Formula, Space group, Theory, Average volume per atom [A^3/atom]
La1 N3 O7 Sr5 V2, #4, DFT-r2SCAN, 15.2